First-principles data

Formula; Space group; Method; Remark; Energy relative to the Pmn21 order [meV/atom]
lithium gallium disulfide; P-4m2, #115; revPBE; doubtful: it includes the strain energy of another functional's geometry; -68.03